## Ti3GaO [Cmcm]
MACE-MPA-0 (machine-learned potential) results
incompressibility: 164 GPa